Within hybrid DFT (HSE06), HfPb2SiO8 [I-4m2] (on the lattice of HfSn2SiO8) is found to have a calculated band gap of 3.23 eV. Within GW (G0W0@PBEsol), Sr2CdPbTe4 [P2/m, No. 10] is found to have a calculated band gap of 1.54 eV. CsLiZnO2 [P3m1, No. 156] was studied in TM (remark: doubtful: the cell isn't fully relaxed), where its calculated band gap equals 1.95 eV. YScP2 [R-3m, No. 166] was studied in hybrid DFT (HSE06), where its calculated band gap equals 0.00 eV. Within DD-RSH-CAM, Ca4Mg2SSe5 [C2/m, No. 12] is found to have a calculated band gap of 3.93 eV. Within B1WC, Pb2SrS3 [P-3m1, No. 164] is found to have a calculated band gap of 1.76 eV. Within optB88-vdW, AlGaSSe2 [R3m, No. 160] is found to have a calculated band gap of 1.37 eV. Within hybrid DFT (HSE06), Cu2MnZrTe4 [Fmm2, No. 42] is found to have a calculated band gap of 1.60 eV. SrCoO2 [P3121, No. 152] was studied in DFT-PBEsol, where its calculated band gap equals 0.00 eV. Mg2BeSe3 [Cc, No. 9] was studied in r2SCAN+D3(BJ)-ATM, where its calculated band gap equals 3.42 eV. Within DFT-PBEsol, AlBAsSb [Pmm2, No. 25] ((001) in-plane biaxial strain of -0.5%) is found to have a calculated band gap of 0.00 eV. SrMgPdGe2 [I-4m2, No. 119] was studied in HSE03, where its calculated band gap equals 0.00 eV. Within hybrid DFT (HSE06), TiIn4N5 [I-4m2, No. 119] (remark: doubtful: a missing or small moment may come from starting with too little spin, or none) is found to have a calculated band gap of 0.00 eV. Within hybrid DFT (HSE06), TaNbAsSb [Imm2, No. 44] is found to have a calculated band gap of 0.00 eV. ordered Ga0.5Al0.5N [R3m, No. 160] (+2% biaxial (0001) strain at constant perpendicular cell length) was studied in WC, where its calculated band gap equals 2.49 eV. Within DFT (r2SCAN), Ga2C [P63/mmc, No. 194] (using the Al2C cell parameters) (remark: doubtful: the gap is so narrow that the bands may be crossed or inverted) is found to have a calculated band gap of 0.06 eV. Ca2BaTe3 [P-3m1, No. 164] was studied in mTASK, where its calculated band gap equals 3.07 eV. Ba2AlNbO6 [Fm-3m] was studied in DD-r2SCANH+SOC, where its calculated band gap equals 5.34 eV. Ga5P2AsSb2 [I-4m2, No. 119] was studied in GAM (remark: doubtful: the gap is so narrow that the bands may be crossed or inverted), where its calculated band gap equals 0.11 eV. Mg2ZnHg3Se3Te3 [Cm, No. 8] was studied in hybrid DFT (HSE06), where its calculated band gap equals 0.84 eV. Within DFT-PBEsol, BaCd4La [F-43m] is found to have a calculated band gap of 0.00 eV. SrCaMgAsBi [Cmc21, No. 36] was studied in DD-RSH-CAM, where its calculated band gap equals 1.26 eV. CsCu3S2 [C2/m, No. 12] (using the TlCu3S2 cell parameters) was studied in hybrid DFT (HSE06), where its calculated band gap equals 1.89 eV. Zr2Pt2Se7Te [P3m1, No. 156] (+1.5% axial strain in the [1-100] direction) was studied in HSE06+D3(BJ), where its calculated band gap equals 0.00 eV. Within MS2, YNiMnZn [R3m, No. 160] is found to have a calculated band gap of 0.00 eV. Within r2SCAN+D3(BJ), 1T-titanium disulfide [P-3m1, No. 164] (applied [1-100]–[11-20] shear of +2.4%) is found to have a calculated band gap of 0.00 eV. In experiments on unstrained TiS2 (C6, P-3m1), the optical gap is 0.7 eV (298 K, Ti1+xS2, x near 0). Within hybrid DFT (HSE06), CaBiS2Br [C2/m, No. 12] (+3% biaxial (010) strain at constant perpendicular cell length) is found to have a calculated band gap of 2.69 eV. Ti4C2GeCd [P-6m2, No. 187] was studied in hybrid DFT (HSE06), where its calculated band gap equals 0.00 eV. TiMo3S4Te4 [P3m1] (-1% uniaxial strain along [11-20]) was studied in HSE06+D3(BJ), where its calculated band gap equals 0.00 eV. Cd5STe4 [Imm2] was studied in revPBE0, where its calculated band gap equals 2.02 eV. ordered Al0.5Ga0.5O [Cc, No. 9] was studied in hybrid DFT (HSE06), where its calculated band gap equals 3.64 eV. Within rSCAN, InGaAl2N4 [R3m] (-2.4% biaxial strain in the (0001) plane) is found to have a calculated band gap of 1.30 eV.